DFT results

Crystal & Symmetry & Case & Method & Remark & Smallest-magnitude principal value of the ¹⁷⁷Hf hyperfine tensor [MHz] & Principal component of A(¹⁷⁷Hf) with the second-largest magnitude [MHz] & ¹⁷⁷Hf principal hyperfine coupling constant (largest in magnitude) [MHz] \\
\hline
HfO$_{2}$ & Pca2$_{1}$ & pair made of Hf-site Ta and Hf-site Sr, charge -2, spin 1/2, about C1 symmetry, nucleus: Hf with 7 O at 2.04 to 2.24 Å, 3.44 Å from the atom with the most spin & HSE & hardly checked against measurements for such a metal; the electron may be partly the host's own; the isotropic part lacks core polarization & 14.8 & 15.5 & 16.0 \\